DFT results

NiMnAsO6 [P-31c] | r²SCAN+U | average Bader volume of Ni 8.7 Å³ | average Bader volume of Mn 6.5 Å³ | average Bader volume of As 5.7 Å³ | average Bader volume of O 10.9 Å³
NiZr2N2 [I4/mmm] | r²SCAN | average Bader volume of Ni 14.5 Å³ | average Bader volume of Zr 11.7 Å³ | average Bader volume of N 11.3 Å³
Re3Ho2Si5 [No. 128] | r²SCAN | average Bader volume of Ho 15.2 Å³ | average Bader volume of Re 19.5 Å³ | average Bader volume of Si 15.0 Å³
InP2S6 [No. 146] | r²SCAN+rVV10 | average Bader volume of In 15.5 Å³ | average Bader volume of P 10.7 Å³ | average Bader volume of S 27.9 Å³
La6AsO12 [No. 148] | r²SCAN | average Bader volume of La 19.0 Å³ | average Bader volume of As 6.4 Å³ | average Bader volume of O 15.0 Å³
RhOF [No. 59] | r²SCAN+rVV10 | average Bader volume of Rh 11.9 Å³ | average Bader volume of O 9.9 Å³ | average Bader volume of F 12.2 Å³
AlZnCu2S4 [No. 121] | r²SCAN | average Bader volume of Cu 13.3 Å³ | average Bader volume of Zn 12.8 Å³ | average Bader volume of Al 5.3 Å³ | average Bader volume of S 25.8 Å³
Fe3Sn [Pmmn] | r²SCAN | average Bader volume of Fe 12.6 Å³ | average Bader volume of Sn 18.9 Å³
Pd12CoFe6 [No. 148] | r²SCAN | average Bader volume of Fe 11.0 Å³ | average Bader volume of Co 11.3 Å³ | average Bader volume of Pd 15.8 Å³
BiHg2I2 [P-1] | r²SCAN+rVV10 | average Bader volume of Bi 32.7 Å³ | average Bader volume of Hg 30.8 Å³ | average Bader volume of I 43.0 Å³
TiNb6Mo [Cmmm] | r²SCAN | average Bader volume of Ti 11.8 Å³ | average Bader volume of Nb 18.1 Å³ | average Bader volume of Mo 20.3 Å³
AgZn2WO6 [P1] | r²SCAN | average Bader volume of Ag 16.7 Å³ | average Bader volume of Zn 10.2 Å³ | average Bader volume of W 8.8 Å³ | average Bader volume of O 12.7 Å³
MgHfPt4Si2 [Amm2] | r²SCAN | average Bader volume of Mg 5.5 Å³ | average Bader volume of Hf 12.6 Å³ | average Bader volume of Pt 21.7 Å³ | average Bader volume of Si 10.5 Å³
V2LiO4 [No. 166] | r²SCAN+U | average Bader volume of Li 3.0 Å³ | average Bader volume of V 7.2 Å³ | average Bader volume of O 13.1 Å³
PdInBi [Cmcm] | r²SCAN+rVV10 | average Bader volume of Pd 18.7 Å³ | average Bader volume of In 18.7 Å³ | average Bader volume of Bi 32.2 Å³
SnRu2NiSc4 [No. 166] | r²SCAN | average Bader volume of Sc 10.7 Å³ | average Bader volume of Ni 19.5 Å³ | average Bader volume of Ru 25.9 Å³ | average Bader volume of Sn 26.2 Å³